{"compound": "CrMoO6V", "space_group": "P42nm, tetragonal", "method": "r2SCAN+U", "largest atomic moment [μB]": 2.39, "magnetisation [T]": 0.63, "lead of parallel spins over the best other order [meV per magnetic atom]": 17.4}
{"compound": "F2ORe", "space_group": "Cc, monoclinic", "method": "r2SCAN meta-GGA", "largest atomic moment [μB]": 0.90, "magnetisation [T]": 0.00, "lead of parallel spins over the best other order [meV per magnetic atom]": -194}
{"compound": "Mn2MoO4", "space_group": "C2/m", "method": "r2SCAN+U", "largest atomic moment [μB]": 4.27, "magnetisation [T]": 0.27, "lead of parallel spins over the best other order [meV per magnetic atom]": -45}
{"compound": "F4H2Mn", "space_group": "I4/mcm, tetragonal", "method": "r2SCAN+U+rVV10", "largest atomic moment [μB]": 4.41, "magnetisation [T]": 0.00, "lead of parallel spins over the best other order [meV per magnetic atom]": -7}
{"compound": "LiCrF4", "space_group": "C2", "method": "r2SCAN+U", "largest atomic moment [μB]": 2.35, "magnetisation [T]": 0.00, "lead of parallel spins over the best other order [meV per magnetic atom]": -2}
{"compound": "AgSe2V", "space_group": "Cm, monoclinic", "method": "r2SCAN+rVV10", "largest atomic moment [μB]": 1.91, "magnetisation [T]": 0.28, "size of the spin polarisation at Fermi level [%]": 94, "lead of parallel spins over the best other order [meV per magnetic atom]": 10}
{"compound": "β-nickel pyroarsenate", "space_group": "C2/m, monoclinic", "method": "r2SCAN meta-GGA", "largest atomic moment [μB]": 1.68, "magnetisation [T]": 0.00, "lead of parallel spins over the best other order [meV per magnetic atom]": -23}
{"compound": "F4LiO3PV", "space_group": "P1, triclinic", "method": "r2SCAN+U", "remark": "the magnetic order is undecided", "largest atomic moment [μB]": 0.76, "magnetisation [T]": 0.09, "lead of parallel spins over the best other order [meV per magnetic atom]": 0.0}
{"compound": "F6Fe2Na", "space_group": "P1, triclinic", "method": "r2SCAN+U", "largest atomic moment [μB]": 4.06, "magnetisation [T]": 0.10, "lead of parallel spins over the best other order [meV per magnetic atom]": -75}
{"compound": "Fe2O3·5H2O", "space_group": "C2, monoclinic", "method": "r2SCAN+rVV10", "largest atomic moment [μB]": 3.61, "magnetisation [T]": 0.00, "lead of parallel spins over the best other order [meV per magnetic atom]": -303}
{"compound": "C14 Be2V", "method": "r2SCAN meta-GGA", "largest atomic moment [μB]": 0.71, "magnetisation [T]": 0.00, "size of the spin polarisation at Fermi level [%]": 0.0, "lead of parallel spins over the best other order [meV per magnetic atom]": 0.0}
{"compound": "AuBi2Gd3Tm3", "space_group": "P-62m, hexagonal", "method": "r2SCAN meta-GGA", "remark": "4f moments left out", "largest atomic moment [μB]": 7.55, "magnetisation [T]": 1.21, "size of the spin polarisation at Fermi level [%]": 72, "lead of parallel spins over the best other order [meV per magnetic atom]": 129}